## CsLiWO4 [I-4]
r2SCAN meta-GGA results
phonon frequency with the largest IR intensity: 848 cm⁻¹
IR intensity of the strongest mode: 1495 km/mol per formula unit
summed intensity of all IR-active modes per unit volume: 22.11 km/mol per Å³
ratio of strongest-line to total infrared intensity (I_max/I_tot): 47 %
frequency of the highest optical mode at q = 0 neglecting LO–TO splitting: 969 cm⁻¹